Within r²SCAN, CeEu2Si4 (Immm) is found to have a Ce magnetic moment of -0.89 μ_B and a Eu magnetic moment of 6.82 μ_B.

Within r2SCAN+U+rVV10, CsCaMn2Br8 (No. 147) is found to have a Mn magnetic moment of 4.28 μ_B.

Ti3VSb2(PO4)6 (No. 146) was studied in r2SCAN+U, where its V magnetic moment equals 2.24 μ_B.

Within r²SCAN, Ag2CuGaF6 (No. 14) is found to have a Cu magnetic moment of 0.12 μ_B.

K3AmAs2S8 (No. 15) was studied in r2SCAN+rVV10, where its Am magnetic moment equals 5.87 μ_B.

Within r²SCAN, TaNi14Cu (P4/mmm) is found to have a Ta magnetic moment of -0.12 μ_B.

FeCo3Ir (C2/m) was studied in r²SCAN, where its Fe magnetic moment equals 3.02 μ_B and its Ir magnetic moment equals 0.82 μ_B.

Within r2SCAN+U+rVV10, Tl2SrCrCl6 (P-1) is found to have a Cr magnetic moment of 3.44 μ_B.

LiEuTiO4 (Pbcm) was studied in r²SCAN, where its Eu magnetic moment equals 5.95 μ_B.

Fe6IrPt (No. 123) was studied in r²SCAN, where its Ir magnetic moment equals 0.84 μ_B and its Pt magnetic moment equals 0.55 μ_B.

Co3Pt (No. 25) was studied in r²SCAN, where its Pt magnetic moment equals 0.40 μ_B.

Within r2SCAN+rVV10, C6H18Cl2N18NiO4 (P3) is found to have a Ni magnetic moment of 1.61 μ_B.

Cs2EuTa6Cl18 (No. 148) was studied in r2SCAN+rVV10, where its Eu magnetic moment equals 6.82 μ_B.

Within r²SCAN, MoFeNi (No. 12) is found to have a Fe magnetic moment of 2.52 μ_B and a Ni magnetic moment of 0.09 μ_B.

Sc2CuSi (No. 11) was studied in r²SCAN, where its Cu magnetic moment equals 0.03 μ_B.

Within r²SCAN, Co4Ga (No. 87) is found to have a Co magnetic moment of 1.78 μ_B and a Ga magnetic moment of -0.05 μ_B.